Computed values

With r²SCAN+rVV10 shifted to the HSE06 gap, we obtain for KC6OF5·2H2O (space group C2/c, #15) a refractive index at 589 nm in a direction 66° from the a axis of 1.43, a n at 589 nm along the indicatrix axis 23° from the crystallographic c axis of 1.70 and a n_b(589 nm) of 1.77.

With HSE, we obtain for CuK2Te2 (space group C2/m, #12) a calculated band gap of 0.0 eV.

Calculations on GaIn3K2Br6 (space group C2/m, #12) with r²SCAN+rVV10 yield a calculated direct gap E_g^dir of 2.20 eV.

With r²SCAN, we obtain for VCu3SeS3 (space group R3m, #160) an average Bader charge of Cu of 0.50 e, an average Bader charge of V of 1.45 e, an average Bader charge of Se of -0.62 e and an average Bader charge of S of -0.78 e.

With r²SCAN, we obtain for Au8AgPd2 (space group C2/m, #12) a minimum Pd–Au interatomic distance of 2.83 Å and a minimum Ag–Au interatomic distance of 2.88 Å.

With r²SCAN, we obtain for NpNaRbO4 (space group I4mm, #107) a ΔE_hull of 65 meV atom⁻¹, a crystal binding energy relative to isolated atoms of 5.14 eV per atom, a calculated density of 5.33 g/cm^3 and a spin-orbit-corrected formation energy per atom of -2.661 eV per atom.

With r²SCAN, we obtain for Mg2Li3BrO6 (space group C2/m, #12) a magnitude of C_Q(Br) of 13.2 MHz and a highest ν_NQR(Br) of 6.93 MHz.

Calculations on Sc3Hf3NbN8 (space group R-3m) with r²SCAN yield an imaginary dielectric function ε_2 (interband only) at 3 eV of 7.2 and an imaginary dielectric function ε_2 (interband only) at 5 eV of 4.6.

Calculations on Zn8Au2Pt (space group C2/m, #12) with r²SCAN yield an average Bader charge of Pt of -1.17 e, an average Bader charge of Au of -0.89 e and an average Bader charge of Zn of 0.37 e.

With r²SCAN, we obtain for PtRh4Ni4 (space group I4/mmm, #139) a shortest Ni–Ni distance of 2.58 Å, a minimum Ni–Rh interatomic distance of 2.61 Å and a minimum Rh–Pt interatomic distance of 2.63 Å.

Calculations on CoMn3V4 (space group Pmmm, #47) with r²SCAN yield a mean atoms-in-molecules (AIM) basin volume for V of 10.8 Å3, a mean atoms-in-molecules (AIM) basin volume for Mn of 14.4 Å3 and a mean atoms-in-molecules (AIM) basin volume for Co of 14.5 Å3.

With HSE, we obtain for FeAgCsF6 (space group Pnma, #62) a calculated direct gap E_g^dir of 2.48 eV.

Calculations on KSO3Cl (space group P-3m1, #164) with r²SCAN yield a minimum S–O interatomic distance of 1.45 Å, a minimum S–Cl interatomic distance of 2.12 Å and a minimum K–O interatomic distance of 2.72 Å.

With r²SCAN, we obtain for Mg8Ca (space group I4/mmm, #139) a spectral width of the indefinite-permittivity range of 0.00 eV and an average interband contribution to Im(ε) in the 800–2500 nm range of 65.

With r²SCAN, we obtain for Ir3Si4 (space group Pnma) a volume of 15 A^3/atom.

Calculations on InNiF6 (space group P-1, #2) with HSE yield a calculated direct gap E_g^dir of 3.08 eV.